Computed values

We ran DFT-HSE06 on F7SnY (001) (P2_1/c, monoclinic) (outermost layer F, subsurface F, F (out of SnF), Sn (out of SnF) and 2 F, from the bulk band edges) and found that its ionization potential (IP) is 12.42 eV.
When As2Ga2Sr (001) (P2/m, monoclinic) (outermost layer Ga, subsurface As and Sr, from the bulk band edges) is calculated with DFT-HSE06, the ionization potential (IP) is 3.51 eV.
When O3RhSr2 (101) (Immm, orthorhombic) (outermost layer Sr, subsurface O, from the bulk band edges) is calculated with DFT-HSE06, the ionization potential (IP) is 2.39 eV.
When the (110) surface of rock-salt SrO (Fm-3m) (ending in half a plane of SrO over SrO, from the bulk band edges) is calculated with DFT-r2SCAN, the ionization potential (IP) is 4.00 eV.
When AsCa2NZn (100) (P2_1/m, monoclinic) (outermost layer CaN, subsurface Ca, from the bulk band edges) is calculated with DFT-r2SCAN, the ionization potential (IP) is 2.38 eV.
When Cu2HgSe4Si (230) (Pmn2_1, orthorhombic) (outermost layer half a plane of Cu4Hg2Si2Se6, subsurface Se, from the bulk band edges) is calculated with DFT-r2SCAN, the ionization potential (IP) is 5.00 eV.
We ran DFT-HSE06 on stannite-type Cu2HgSiTe4 (001) (outermost layer half a plane of Cu, subsurface 2 Te, from the bulk band edges) and found that its ionization potential (IP) is 4.86 eV.
We ran DFT-r2SCAN on Gd2O6W (010) (P2_12_12_1, orthorhombic) (outermost layer Gd, subsurface O, from the bulk band edges) and found that its ionization potential (IP) is 6.97 eV.